First-principles data

When CsY5S8 (C2/m) (-3.6% biaxial strain in the (001) plane, other dimensions held) is calculated with PET-OMat-S (machine-learned potential), the E$_{strain}$ is 26.11 meV/atom and the average in-plane stress (tensile positive) is -4.507 GPa.
When Ta$_4$RuCo$_7$ (#10) (biaxially strained by +2.4% in the (001) plane, cell otherwise fixed) is calculated with SevenNet-0 (machine-learned potential), the E$_{strain}$ is 19.66 meV/atom and the average in-plane stress (tensile positive) is 9.592 GPa.
We ran MACE-MPA-0 (machine-learned potential) on rock salt TaC (under uniaxial strain of +1.6% in the [110] direction, other dimensions fixed) and found that its E$_{strain}$ is 5.623 meV/atom and its axial stress under uniaxial loading (tensile positive) is 9.897 GPa.
When δ-AuSn (#194) (-2% biaxial strain parallel to (0001)) is calculated with PBEsol (remark: doubtful), the E$_{strain}$ is 9.960 meV/atom.
We ran PET-MAD-S 1.6 (machine-learned potential) on In$_5$AsSb$_4$ (#160) (+4.5% biaxial strain parallel to (0001)) and found that its E$_{strain}$ is 36.81 meV/atom and its average in-plane stress (tensile positive) is 3.672 GPa.
When Ga2AlN3 (P3m1) (+2% biaxial strain in the (0001) plane, other dimensions held) is calculated with PBEsol, the E$_{strain}$ is 12.02 meV/atom and the average in-plane stress (tensile positive) is 8.908 GPa.
When TaP (I41md) (+2% uniaxial strain along [001]) is calculated with HSE06, the E$_{strain}$ is 5.226 meV/atom and the axial stress under uniaxial loading (tensile positive) is 5.348 GPa.
We ran PET-OMat-S (machine-learned potential) on Ru$_2$AgCu$_5$ (#156) (ε_[0001] = -3%, uniaxial) and found that its E$_{strain}$ is 8.115 meV/atom and its axial stress under uniaxial loading (tensile positive) is -6.532 GPa.
We ran PET-OMAD-S (machine-learned potential) on MgPd$_5$Al$_4$ (#123) (biaxially strained by -3% in the (100) plane, cell otherwise fixed) and found that its E$_{strain}$ is 24.62 meV/atom and its average in-plane stress (tensile positive) is -9.888 GPa.
We ran r²SCAN on HfRhP (#62) (+3% biaxial strain parallel to (001)) and found that its E$_{strain}$ is 29.69 meV/atom and its average in-plane stress (tensile positive) is 10.07 GPa.
We ran MACE-MPA-0 (machine-learned potential) on Mg$_2$RuH$_6$ (#225) (ε_[111] = -1%, uniaxial) and found that its E$_{strain}$ is 0.378 meV/atom and its axial stress under uniaxial loading (tensile positive) is -1.480 GPa.
When kyanite (Al2SiO5) (P-1) (-3.6% biaxial strain in the (100) plane) is calculated with PBEsol (remark: doubtful: two programs disagree under PBEsol), the E$_{strain}$ is 32.96 meV/atom.
We ran PBEsol on an isolated sheet of SnGeS$_3$ (strained +2% along both in-plane axes) and found that its E$_{strain}$ is 2.481 meV/atom and its mean in-plane 2D stress (positive = tensile) is 0.658 N/m.
When Ca3RhCu (P21/m) (+1.6% biaxial strain in the (100) plane, other dimensions held) is calculated with r²SCAN, the E$_{strain}$ is 3.607 meV/atom and the average in-plane stress (tensile positive) is 1.552 GPa.
When cubic Hf$_3$N$_4$ (#220) (ε_[111] = +2.4%, uniaxial) is calculated with PET-OMat-S (machine-learned potential), the E$_{strain}$ is 4.733 meV/atom and the axial stress under uniaxial loading (tensile positive) is 5.605 GPa.
We ran MACE-MPA-0 (machine-learned potential) on Pt$_5$Zn$_3$ (#65) (ε_[001] = +2%, uniaxial) and found that its E$_{strain}$ is 2.448 meV/atom and its axial stress under uniaxial loading (tensile positive) is 2.699 GPa.